formula, symmetry, case, theory, remark, result
Hf4NiP, P4/mcc, after r2SCAN structural relaxation, r2SCAN with spin–orbit coupling, -, Sharvin conductance per unit area through the (001) plane 0.478 ×10¹⁵ S/m²; Sharvin conductance per unit area through the (100) plane 0.324 ×10¹⁵ S/m²; Sharvin conductance per unit area through the (110) plane 0.330 ×10¹⁵ S/m²; Sharvin conductance per unit area through the (101) plane 0.435 ×10¹⁵ S/m²; Sharvin conductance per unit area through the (111) plane 0.413 ×10¹⁵ S/m²
cubic BN, -, "S-on-N substitution, [defect] = 1×10²⁰ cm⁻³, q = +1, ignoring scattering from mobile carriers", r2SCAN + T-matrix and Boltzmann transport, this method missed its lab check on dopants that give free carriers; the defect's scattering is probably a little low, relative decrease in lattice thermal conductivity κL at 300 K 37 %; additional thermal resistivity at 300 K 0.71 m K/kW
the second transition state in the aqueous cleavage of the Si-Cl bond of Si(OSiH3)2(OH)-Cl (a cluster model of SiO2 with leftover Cl) by water (helped by HF), -, "3 further explicit waters, etchant at 1 mol/L, associative path; at this point: Si-Cl breaks and H transfer", B3LYP-D4/C-PCM, -, d(Si–Cl) for the bond to the leaving group 2.621 Å; magnitude of the imaginary wavenumber 73 cm⁻¹
amorphous SiO2 with 4.1 OH per nm², -, "(2,4-dimethylpentadienyl)(ethylcyclopentadienyl)ruthenium adsorbed, 1.45 nm² cell", rev-vdW-DF2//r2SCAN+rVV10, not checked against measurements; one patch of a glass that a learned potential made; the slab has a lower form, "energy of molecular adsorption, with negative values meaning bound -1.13 eV"